Q: What does LC-ωPBE-D3(BJ)/SMD//B3LYP-D4 give for the wet-etch step in which aqueous H3O⁺ hydrolyzes the Si-C bond of a Si(OH)3-CH2SiH3 cluster representing SiC or SiCO (1 M etchant, +3 explicit H2O, dissociative route) (remark: this method missed its lab check; probably too high, as the hydronium must stay beside the bond)?
A: The Gibbs energy of activation at 25 °C taken as the largest increase from the reactants or any preceding minimum is 165.8 kJ mol⁻¹ and the log10(k_Eyring/s⁻¹) per bond at 25 °C with 1 mol/L etchant is -16.3.